Simulation summary

| Compound | Symmetry | Case | Functional | Remark | Result |
|---|---|---|---|---|---|
| cubic AlNbRu<sub>2</sub> | Fm-3m | r2SCAN-optimized geometry | r2SCAN + SOC + Boltzmann transport with a constant relaxation time | the same calculation in r2SCAN missed its lab check on Hall coefficients for a constant mean free path; its Fermi surface is small, so slight doping could change this greatly; it has a gap, or nearly one, in some functional, so may be no metal | normal Hall coefficient at 295 K (low field, negative for n-type conduction) -48.6 ×10⁻¹⁰ m³/C |
| CsCl-type RhMg | - | r2SCAN-optimized geometry | PBEsol + Boltzmann transport with a constant mean free path | the same calculation in r2SCAN missed its lab check | normal Hall coefficient at 295 K (low field, negative for n-type conduction) 1.04 ×10⁻¹⁰ m³/C |
| hexagonal calcium digermanide | P6<sub>3</sub>mc | r2SCAN-optimized geometry | r2SCAN + Boltzmann transport with a constant mean free path | this method missed its lab check; the mean Hall coefficient's sign depends on the scattering that is assumed | 295 K ordinary Hall coeff. (low field, B along a, − for electrons, + for holes) -82.4 ×10⁻¹⁰ m³/C; ordinary weak-field Hall coefficient at 295 K with the field along the c axis (negative for electron-like carriers) -50.3 ×10⁻¹⁰ m³/C; direction-averaged initial slope dρ_H/dB of the ordinary Hall resistivity at 295 K (negative if electron-like) -71.7 ×10⁻¹⁰ m³/C |
| hcp elemental magnesium | P6<sub>3</sub>/mmc | r2SCAN-optimized geometry | PBEsol + Boltzmann transport with a constant mean free path | the same calculation in r2SCAN missed its lab check; a component's sign depends on the scattering that is assumed | 295 K ordinary Hall coeff. (low field, B along a, − for electrons, + for holes) -0.382 ×10⁻¹⁰ m³/C; ordinary weak-field Hall coefficient at 295 K with the field along the c axis (negative for electron-like carriers) -0.205 ×10⁻¹⁰ m³/C; direction-averaged initial slope dρ_H/dB of the ordinary Hall resistivity at 295 K (negative if electron-like) -0.323 ×10⁻¹⁰ m³/C |
| orthorhombic In<sub>2</sub>Mg<sub>5</sub> | Ibam | r²SCAN meta-GGA geometry, axes labelled b, a, c from longest to shortest | r2SCAN + Boltzmann transport with a constant mean free path | this method missed its lab check; the bands' parts of the mean Hall coefficient nearly cancel, so unequal scattering could change even its sign | 295 K ordinary Hall coeff. (low field, B along a, − for electrons, + for holes) -1.40 ×10⁻¹⁰ m³/C; ordinary R<sub>H</sub> at 295 K (H ∥ b, low-field limit, negative if electron-like) -0.563 ×10⁻¹⁰ m³/C; ordinary weak-field Hall coefficient at 295 K with the field along the c axis (negative for electron-like carriers) 0.937 ×10⁻¹⁰ m³/C; direction-averaged initial slope dρ_H/dB of the ordinary Hall resistivity at 295 K (negative if electron-like) -0.342 ×10⁻¹⁰ m³/C |
| YNb6Sn6 | P6/mmm | r2SCAN structure | PBEsol + Boltzmann transport with a constant relaxation time | the same calculation in r2SCAN missed its lab check on Hall coefficients for a constant mean free path | 295 K ordinary Hall coeff. (low field, B along a, − for electrons, + for holes) -12.2 ×10⁻¹⁰ m³/C; ordinary weak-field Hall coefficient at 295 K with the field along the c axis (negative for electron-like carriers) -4.24 ×10⁻¹⁰ m³/C; direction-averaged initial slope dρ_H/dB of the ordinary Hall resistivity at 295 K (negative if electron-like) -9.57 ×10⁻¹⁰ m³/C |
| tetragonal Cu<sub>4</sub>La<sub>3</sub>P<sub>4</sub>O<sub>2</sub> | I4/mmm | r2SCAN-optimized geometry | r2SCAN + Boltzmann transport with a constant relaxation time | this method missed its lab check on Hall coefficients for a constant mean free path; a component's sign depends on the scattering that is assumed; may not be converged; so anisotropic that a polycrystal's value can lie far from the mean | 295 K ordinary Hall coeff. (low field, B along a, − for electrons, + for holes) 5.90 ×10⁻¹⁰ m³/C; ordinary weak-field Hall coefficient at 295 K with the field along the c axis (negative for electron-like carriers) -1.48 ×10⁻¹⁰ m³/C; direction-averaged initial slope dρ_H/dB of the ordinary Hall resistivity at 295 K (negative if electron-like) 3.44 ×10⁻¹⁰ m³/C |
| LaRu4P12 | Im-3 | r2SCAN structure | LAK + Boltzmann transport with a constant relaxation time | the same calculation in r2SCAN missed its lab check on Hall coefficients for a constant mean free path | normal Hall coefficient at 295 K (low field, negative for n-type conduction) 1.59 ×10⁻¹⁰ m³/C |